DFT results

[DFT-HSE06] SrGaB2S5O in P1 (remark: doubtful: the cell and its end members may not have kept one structure): excess enthalpy over a mechanical mixture of R-3 SrGaB2O6 and R-3 SrGaB2S6 = -55.04 meV atom⁻¹